DFT results

* YCuGeS3 [P21/m]: r2SCAN cell volume per atom 21.1 A^3/atom
* tetragonal ordered Mg0.2Zn0.8S0.6Se0.4 [I-4m2]: r2SCAN cell volume per atom 21.4 A^3/atom